Within TASK on r2SCAN geometries, W-doped Zn2SnO4 (P4122), 25% W_Sn, 3.1×10²¹ cm⁻³ (periodic dopants in the neutral charge state, lattice vectors of the r2SCAN-relaxed undoped host, spin-orbit effects omitted) (remark: not checked against measurements) is found to have a calculated band gap of the undoped host of 2.893 eV.

GaP (F-43m) with C replacing 1.56% of the P atoms (3.9×10²⁰ cm⁻³) (periodic dopants in the neutral charge state, lattice vectors of the r2SCAN-relaxed undoped host, spin-orbit effects omitted) was studied in LAK on r2SCAN geometries (remark: not checked against measurements), where its calculated band gap of the undoped host equals 2.251 eV.

AlN (space group P63mc) doped with 1.3×10²¹ cm⁻³ Sc (2.78% of the Al sublattice) (periodic dopants in the neutral charge state, lattice vectors of the r2SCAN-relaxed undoped host, spin-orbit effects omitted) was studied in r²SCAN (remark: not checked against measurements), where its calculated band gap of the undoped host equals 4.882 eV and its calculated gap between the doped cell's filled and empty bands (at the sampled k-points) equals 4.938 eV.

germanium (space group Fd-3m) substitutionally doped with lead to 3.4×10²⁰ atoms/cm³ (0.781 atomic percent) (periodically repeated neutral dopants, lattice constants fixed at the undoped r2SCAN values, no SOC, L-point conduction band edge) was studied in HSE06 on r2SCAN geometries (remark: not checked against measurements; the band edge that is followed isn't the host's outermost in this method), where its calculated band gap of the undoped host equals 0.736 eV.

Within TASK on r2SCAN geometries, B-substituted diamond (Fd-3m, B/(B+C) = 3.12%, B content 5.5×10²¹ cm⁻³) (periodic dopants in the neutral charge state, lattice vectors of the r2SCAN-relaxed undoped host, spin-orbit effects omitted) (remark: not checked against measurements) is found to have a calculated band gap of the undoped host of 4.302 eV.

arsenic-doped Si3Ge (P-4m2) containing 3.8×10²⁰ cm⁻³ of substitutional As_Si (1.04% of that sublattice) (ordered alloy, neutral dopant supercell, mm2 site bonded to 2 Si and 2 Ge, cell not relaxed after doping (undoped r2SCAN lattice), no spin-orbit) was studied in TASK on r2SCAN geometries (remark: not checked against measurements), where its calculated band gap of the undoped host equals 0.757 eV.

SiGe (F-43m) with S replacing 1.56% of the Si atoms (3.7×10²⁰ cm⁻³) (non-SOC calculation, atomically ordered alloy, regular array of charge-neutral dopants, local symmetry -43m, undoped lattice constants from r2SCAN) was studied in TASK on r2SCAN geometries (remark: not checked against measurements), where its calculated band gap of the undoped host equals 1.105 eV.

SiGe (F-43m) with Cd replacing 1.56% of the Si atoms (3.7×10²⁰ cm⁻³) (non-SOC calculation, ordered alloy host at its undoped r2SCAN lattice constants, periodic neutral impurity array) was studied in TASK on r2SCAN geometries (remark: not checked against measurements), where its calculated band gap of the undoped host equals 1.105 eV.

Within TASK on r2SCAN geometries, BAs (space group F-43m) doped with Cd to 1.1×10²¹ cm⁻³ (3.12% substitution of B) (periodic dopants in the neutral charge state, lattice vectors of the r2SCAN-relaxed undoped host, spin-orbit effects omitted) (remark: not checked against measurements) is found to have a calculated band gap of the undoped host of 1.574 eV.

Within HSE06 on r2SCAN geometries, AlSb (F-43m) with Se on 6.25% of the Sb sites (1.1×10²¹ cm⁻³) (periodic array of neutral dopants, at the undoped r2SCAN+rVV10 lattice, no spin-orbit coupling) (remark: not checked against measurements) is found to have a calculated band gap of the undoped host of 1.738 eV.